Calculated properties

1. NaP (space group P2_12_12_1): DFT (r2SCAN) Na root mean square displacement (1D RMSD) at 298 K 0.167 Å, P root mean square displacement (1D RMSD) at 298 K 0.122 Å
2. PbAu2S4 (space group I4_1/a), 197Au Mössbauer spectrum: DFT (r2SCAN) Mössbauer quadrupole splitting of gold 2.56 mm/s, zz component of the Au electric-field-gradient tensor in its principal axis system 23.8 ×10²¹ V/m², EFG asymmetry (Au) 0.27
3. rhombohedral Ni3S2(10-11)/orthorhombic BiInO3(110) stack: r2SCAN+rVV10 with HSE06 band edges (remark: this method failed a lab check: a barrier's change between two metals on one substrate) ΦBn 1.39 eV
4. La2NiIr (space group Amm2): DFT (r2SCAN) zz component of the Ir electric-field-gradient tensor in its principal axis system 15.8 ×10²¹ V/m², EFG asymmetry (Ir) 0.20
5. Ca3Fe2N4 (space group Imm2): DFT (r2SCAN) Ca root mean square displacement (1D RMSD) at 298 K 0.099 Å, Fe root mean square displacement (1D RMSD) at 298 K 0.083 Å, N root mean square displacement (1D RMSD) at 298 K 0.105 Å
6. ErIr3B2 (space group P6/mmm): DFT (r2SCAN) magnitude of e²qQ/h at the B site 0.335 MHz, highest ν_NQR(B) 0.167 MHz
7. CaPdF5 (space group C2/c): r2SCAN shifted to the HSE06 gap Abbe number (νd) 6.3
8. NaGdPo2 (space group R-3m): r2SCAN+SOC orbital magnetic moment of gadolinium with spins along [0.50 1 0.60] 0.036 Bohr magnetons, orbital magnetic moment of polonium with spins along [0.50 1 0.60] 0.003 Bohr magnetons, local orbital moment on Gd for spin quantisation along the a axis 0.031 Bohr magnetons, local orbital moment on Po for spin quantisation along the a axis 0.002 Bohr magnetons
9. Co4NiRh2Pt2 (space group C2/m): r2SCAN+SOC anisotropy constant K 0.63 MJ/m³, MAE 0.090 meV per magnetic atom, μ₀H_a 1.3 T, magnetic hardness parameter √(K/(μ₀M_s²)) 0.75
10. Ca4Nb2O9 (space group P2_1/c), missing niobium atom (v_Nb), lattice site 4e (0.33, 0.51, 0.16), growth environment where the defect forms most readily: r2SCAN with HSE06 band edges formation energy with the Fermi level at midgap 4.28 eV
11. Mg2Rh9Ir (space group P4/mmm): DFT (r2SCAN) zz component of the Ir electric-field-gradient tensor in its principal axis system -2.61 ×10²¹ V/m², EFG asymmetry (Ir) 0.00
12. ordered Ba1.5Sr0.5MgSi2O7 (space group Cm), holes: HSE06+SOC (remark: The holes are so heavy that they may hop rather than move in bands, which the calculation assumes) (PF/τ)_max (600 K) 13 ×10¹⁰ W/(m K² s), (PF/τ)_max (900 K) 12 ×10¹⁰ W/(m K² s)